Crystal	System	Functional	Remark	Result
rocksalt magnesium oxide	F_{O}-H_{i} associate, +1 charge state, S = 1/2, near-C3v symmetry	PBEsol on HSE06 geometries	this charge is never the stable one	sum of F atomic spin populations 0.05 electrons; sum of H atomic spin populations 0.46 electrons; sum of Mg atomic spin populations 0.05 electrons; sum of O atomic spin populations 0.43 electrons
the reaction CHCHCHCHCCH* + O* → CHCHCCHCCH* + OH* on Ir(100)	-	rev-vdW-DF2	not checked against measurements	ΔE_rxn (species adsorbed separately) -0.12 eV